Task: estimate the r2SCAN meta-GGA result for EuIr₂GeAs (I4mm).
Answer: cell volume per atom 18.5 Å³ per atom